A random alloy of Cd0.5Mn0.5Se [F-43m] was studied in hybrid DFT (HSE06), where its calculated bandgap equals 2.25 eV. A random alloy of SrHf0.875Zr0.125O3 [I4/mcm] was studied in hybrid DFT (HSE06) (remark: The cell didn't keep the structure that is given, since the atoms of one kind of site moved 0.35 Å together, so its values are those of a distorted form), where its calculated bandgap equals 5.71 eV. Within hybrid DFT (HSE06), a random alloy of InAlN (In fraction 0.117) [P63mc] is found to have a calculated bandgap of 4.48 eV. Within hybrid DFT (HSE06), a random alloy of ZrO1.25S0.75 [P21/c] (remark: The cell didn't keep the structure that is given, since its atoms moved up to 1.4 Å from their sites, so its values are those of a distorted form) is found to have a calculated bandgap of 2.54 eV. A random alloy of Sr(Bi0.75Sb0.25)2O6 [P-31m] was studied in hybrid DFT (HSE06), where its calculated bandgap equals 2.96 eV. Within hybrid DFT (HSE06), a random alloy of Gd0.125Y0.875TaO4 [C2/c] is found to have a calculated bandgap of 5.73 eV. A random alloy of La0.25Y0.75NbO4 [C2/c] was studied in hybrid DFT (HSE06), where its calculated bandgap equals 5.26 eV. Within r2SCAN+rVV10, CrTe3 [P21/c] is found to have a calculated bandgap of 0.46 eV. In experiments on CrTe3 (P21/c), the band gap is 0.9 eV (monolayer, film, approximate, MBE-grown). Within DFT (r2SCAN), Mn2ZnSe4 [Fd-3m] is found to have a calculated bandgap of 0.00 eV. Within hybrid DFT (HSE06), a random alloy of V0.35Ti0.65O2 [Pnma] is found to have a calculated bandgap of 2.55 eV. Within hybrid DFT (HSE06), a random alloy of (V0.875In0.125)2O3 [C2/c] is found to have a calculated bandgap of 2.28 eV. FeBiO4 [I41md] was studied in DFT (r2SCAN), where its calculated bandgap equals 0.00 eV. Within DFT (r2SCAN), CoAg2F6 [P42/mnm] is found to have a calculated bandgap of 0.00 eV. AgBiFe2O6(O2) [P1] was studied in DFT (r2SCAN), where its calculated bandgap equals 0.47 eV. Within hybrid DFT (HSE06), a random alloy of CdZnSe (Cd fraction 0.371) [F-43m] is found to have a calculated bandgap of 2.03 eV. A random alloy of Co0.75Zn0.25PtF6 [R-3] was studied in hybrid DFT (HSE06), where its calculated bandgap equals 3.45 eV.